Crystal	Space group	Case	Method	Vacuum work function [eV]
(0 0 1)-oriented Sc$_{5}$AsS$_{4}$ surface	Immm	outermost layer a half layer of ScS, subsurface ScS and ScAs	r2SCAN	2.54
(0 0 1)-oriented ZnAuCaSi$_{2}$ surface	I$\bar{4}$m2	outermost layer a half layer of AuZn, subsurface Si	r2SCAN	4.05
(0001)-oriented Sn$_{3}$PdIr$_{2}$Y$_{3}$ surface	P$\bar{6}$2m	outermost layer Ir$_{2}$Sn$_{3}$, subsurface Y$_{3}$Pd	r2SCAN	4.58
(0 0 1)-oriented Ga$_{4}$Co$_{3}$Mn surface	P4/mmm	outermost layer Mn, subsurface Ga	r2SCAN	3.63
(0 1 1)-oriented Ga$_{3}$Ba$_{3}$Si surface	Imm2	outermost layer Ba, subsurface Ga and Ga	r2SCAN	2.38
(1 0 1)-oriented Zn$_{3}$Rh$_{4}$Hf surface	P4/mmm	outermost layer a half layer of Rh, subsurface 2 Zn	r2SCAN	4.63
LaNi	Cmcm	(001) surface, ending in LaNi over LaNi	r2SCAN	2.96
(1 1 0)-oriented SnCuAg$_{2}$Se$_{4}$ surface	I$\bar{4}$	outermost layer a half layer of Se, subsurface AgSn	r2SCAN+rVV10	5.26
IrSn4	P3121	(10-11) surface, ending in 4 Sn over Sn	r2SCAN	4.49
(1 1 0)-oriented Pt$_{7}$Mn surface	Fm$\bar{3}$m	outermost layer a half layer of Pt, subsurface MnPt$_{3}$	r2SCAN	5.16
(0 1 0)-oriented SnTi$_{3}$C surface	Cmcm	outermost layer Sn, subsurface 2 Ti	r2SCAN	4.64
(1 1 1)-oriented CaLi$_{2}$ surface	Fd$\bar{3}$m	outermost layer a half layer of Ca, subsurface Li	r2SCAN	2.92